First-principles data

Compound  Space group  Method  Result
Ba3La2YTe6  C2/m  r2SCAN+rVV10  mean atoms-in-molecules (AIM) basin volume for Ba 29.3 Å3; mean atoms-in-molecules (AIM) basin volume for La 25.1 Å3; mean atoms-in-molecules (AIM) basin volume for Y 17.9 Å3; mean atoms-in-molecules (AIM) basin volume for Te 47.4 Å3
Cu2 Ga2 La1 Sc2  R-3m  r2SCAN  mean atoms-in-molecules (AIM) basin volume for La 24.6 Å3; mean atoms-in-molecules (AIM) basin volume for Sc 12.7 Å3; mean atoms-in-molecules (AIM) basin volume for Cu 20.5 Å3; mean atoms-in-molecules (AIM) basin volume for Ga 25.2 Å3
Cs1 Li1 S3 Th1  Cmcm  r2SCAN+rVV10  mean atoms-in-molecules (AIM) basin volume for Cs 37.7 Å3; mean atoms-in-molecules (AIM) basin volume for Li 3.5 Å3; mean atoms-in-molecules (AIM) basin volume for Th 21.0 Å3; mean atoms-in-molecules (AIM) basin volume for S 35.5 Å3
Ag3 Ca3 Ga8  Immm  r2SCAN  mean atoms-in-molecules (AIM) basin volume for Ca 13.9 Å3; mean atoms-in-molecules (AIM) basin volume for Ag 21.2 Å3; mean atoms-in-molecules (AIM) basin volume for Ga 20.7 Å3
Fe1 Lu1 O3  P63cm  r2SCAN+U  mean atoms-in-molecules (AIM) basin volume for Lu 11.4 Å3; mean atoms-in-molecules (AIM) basin volume for Fe 8.9 Å3; mean atoms-in-molecules (AIM) basin volume for O 13.3 Å3
Gd1 I1 Po1  Pmmn  r2SCAN+rVV10  mean atoms-in-molecules (AIM) basin volume for Gd 19.1 Å3; mean atoms-in-molecules (AIM) basin volume for Po 49.3 Å3; mean atoms-in-molecules (AIM) basin volume for I 51.2 Å3
K4 Ni3 O6  P1  r2SCAN+U  mean atoms-in-molecules (AIM) basin volume for K 20.1 Å3; mean atoms-in-molecules (AIM) basin volume for Ni 12.9 Å3; mean atoms-in-molecules (AIM) basin volume for O 15.3 Å3
Cu1 Ga1 Ti1  Immm  r2SCAN  mean atoms-in-molecules (AIM) basin volume for Ti 11.0 Å3; mean atoms-in-molecules (AIM) basin volume for Cu 15.2 Å3; mean atoms-in-molecules (AIM) basin volume for Ga 16.9 Å3
Dy6 Mn23  Fm-3m  r2SCAN  mean atoms-in-molecules (AIM) basin volume for Dy 19.9 Å3; mean atoms-in-molecules (AIM) basin volume for Mn 17.1 Å3
K1 Pu1 Te4  P4/nbm  r2SCAN+rVV10  mean atoms-in-molecules (AIM) basin volume for K 22.3 Å3; mean atoms-in-molecules (AIM) basin volume for Pu 22.5 Å3; mean atoms-in-molecules (AIM) basin volume for Te 40.2 Å3
TlSnCl3  R-3  r2SCAN+rVV10  mean atoms-in-molecules (AIM) basin volume for Tl 31.0 Å3; mean atoms-in-molecules (AIM) basin volume for Sn 28.6 Å3; mean atoms-in-molecules (AIM) basin volume for Cl 31.9 Å3
TiTaMoRh  F-43m  r2SCAN  mean atoms-in-molecules (AIM) basin volume for Ti 9.6 Å3; mean atoms-in-molecules (AIM) basin volume for Ta 14.7 Å3; mean atoms-in-molecules (AIM) basin volume for Mo 18.3 Å3; mean atoms-in-molecules (AIM) basin volume for Rh 19.8 Å3
Cr1 Mo1 O6 Si1  P42nm  r2SCAN+U  mean atoms-in-molecules (AIM) basin volume for Cr 7.5 Å3; mean atoms-in-molecules (AIM) basin volume for Mo 9.2 Å3; mean atoms-in-molecules (AIM) basin volume for Si 2.6 Å3; mean atoms-in-molecules (AIM) basin volume for O 11.1 Å3
Au2 Ba2 Sn3  Cmcm  r2SCAN  mean atoms-in-molecules (AIM) basin volume for Ba 27.8 Å3; mean atoms-in-molecules (AIM) basin volume for Au 28.2 Å3; mean atoms-in-molecules (AIM) basin volume for Sn 31.9 Å3
C15H10MnO7  C2/c  r2SCAN+rVV10  mean atoms-in-molecules (AIM) basin volume for Mn 9.8 Å3; mean atoms-in-molecules (AIM) basin volume for H 4.6 Å3; mean atoms-in-molecules (AIM) basin volume for C 9.4 Å3; mean atoms-in-molecules (AIM) basin volume for O 16.4 Å3
sodium permanganate  P21/c  r2SCAN  mean atoms-in-molecules (AIM) basin volume for Na 8.5 Å3; mean atoms-in-molecules (AIM) basin volume for Mn 7.1 Å3; mean atoms-in-molecules (AIM) basin volume for O 17.0 Å3
copper monofluorophosphate  P-1  r2SCAN  mean atoms-in-molecules (AIM) basin volume for Cu 10.8 Å3; mean atoms-in-molecules (AIM) basin volume for P 2.8 Å3; mean atoms-in-molecules (AIM) basin volume for O 14.5 Å3; mean atoms-in-molecules (AIM) basin volume for F 16.6 Å3
Nb2 Si2 Ta1  P4/mbm  r2SCAN  mean atoms-in-molecules (AIM) basin volume for Ta 16.7 Å3; mean atoms-in-molecules (AIM) basin volume for Nb 14.6 Å3; mean atoms-in-molecules (AIM) basin volume for Si 16.5 Å3
Nb15 Rh1  Pm-3m  r2SCAN  mean atoms-in-molecules (AIM) basin volume for Nb 17.5 Å3; mean atoms-in-molecules (AIM) basin volume for Rh 20.9 Å3
Co1 K1 O4 Sn1  P2/m  r2SCAN+U  mean atoms-in-molecules (AIM) basin volume for K 19.0 Å3; mean atoms-in-molecules (AIM) basin volume for Co 7.6 Å3; mean atoms-in-molecules (AIM) basin volume for Sn 10.2 Å3; mean atoms-in-molecules (AIM) basin volume for O 14.2 Å3
Ca2 In1 La1 N1  P4/mmm  r2SCAN+rVV10  mean atoms-in-molecules (AIM) basin volume for Ca 15.0 Å3; mean atoms-in-molecules (AIM) basin volume for La 24.8 Å3; mean atoms-in-molecules (AIM) basin volume for In 50.1 Å3; mean atoms-in-molecules (AIM) basin volume for N 18.6 Å3
Ni2 Pt2 Zn3  C2/m  r2SCAN  mean atoms-in-molecules (AIM) basin volume for Ni 11.5 Å3; mean atoms-in-molecules (AIM) basin volume for Pt 18.1 Å3; mean atoms-in-molecules (AIM) basin volume for Zn 10.6 Å3
Mn2 Sb1 Ti1  Fm-3m  r2SCAN  mean atoms-in-molecules (AIM) basin volume for Mn 14.2 Å3; mean atoms-in-molecules (AIM) basin volume for Ti 12.0 Å3; mean atoms-in-molecules (AIM) basin volume for Sb 23.9 Å3
Cd1 O6 Pt1 Sb1  P-31c  r2SCAN  mean atoms-in-molecules (AIM) basin volume for Cd 14.5 Å3; mean atoms-in-molecules (AIM) basin volume for Pt 11.9 Å3; mean atoms-in-molecules (AIM) basin volume for Sb 9.3 Å3; mean atoms-in-molecules (AIM) basin volume for O 12.9 Å3
uranium monobismuthide  R-3m  r2SCAN+rVV10  mean atoms-in-molecules (AIM) basin volume for U 25.6 Å3; mean atoms-in-molecules (AIM) basin volume for Bi 40.5 Å3
Ac2 Cl2 Sn1  P-3m1  r2SCAN+rVV10  mean atoms-in-molecules (AIM) basin volume for Ac 27.9 Å3; mean atoms-in-molecules (AIM) basin volume for Sn 50.4 Å3; mean atoms-in-molecules (AIM) basin volume for Cl 30.5 Å3
Au3 Cu1 Si4 Y2  P-4m2  r2SCAN  mean atoms-in-molecules (AIM) basin volume for Y 15.4 Å3; mean atoms-in-molecules (AIM) basin volume for Cu 13.8 Å3; mean atoms-in-molecules (AIM) basin volume for Au 24.1 Å3; mean atoms-in-molecules (AIM) basin volume for Si 15.5 Å3
Ge6 Mn6 Tb1  P6/mmm  r2SCAN  mean atoms-in-molecules (AIM) basin volume for Tb 15.3 Å3; mean atoms-in-molecules (AIM) basin volume for Mn 11.8 Å3; mean atoms-in-molecules (AIM) basin volume for Ge 17.3 Å3
Ag5 Ga4 Mg2  Immm  r2SCAN  mean atoms-in-molecules (AIM) basin volume for Mg 8.0 Å3; mean atoms-in-molecules (AIM) basin volume for Ag 21.9 Å3; mean atoms-in-molecules (AIM) basin volume for Ga 20.0 Å3
Be17 W2  R-3m  r2SCAN  mean atoms-in-molecules (AIM) basin volume for W 21.8 Å3; mean atoms-in-molecules (AIM) basin volume for Be 3.4 Å3
La2 P1 Pd2 Pt4  I4/mmm  r2SCAN  mean atoms-in-molecules (AIM) basin volume for La 18.8 Å3; mean atoms-in-molecules (AIM) basin volume for Pd 17.9 Å3; mean atoms-in-molecules (AIM) basin volume for Pt 21.0 Å3; mean atoms-in-molecules (AIM) basin volume for P 12.3 Å3
Y3Zr2Zn3  Immm  r2SCAN  mean atoms-in-molecules (AIM) basin volume for Y 17.6 Å3; mean atoms-in-molecules (AIM) basin volume for Zr 25.1 Å3; mean atoms-in-molecules (AIM) basin volume for Zn 26.3 Å3